First-principles data

We ran r²SCAN+rVV10 on a surface O atom (bonded to 2 Ti, and to Si of the adsorbate; 1.1 Å below the adsorbate-free surface's top heavy atom) beside intact adsorbed SiF4 on hydroxyl-covered anatase TiO2(001) with a terminal OH density of 4.7 × 10¹⁴ cm⁻² (adsorbate coverage of 0.78 per nm²) (remark: the real surface's full reconstruction is left out) and found that its shortest bond length O-Ti is 1.97 Å, its longest bond length O-Ti is 2.06 Å and its bond length O-Si (to the adsorbate) is 1.66 Å.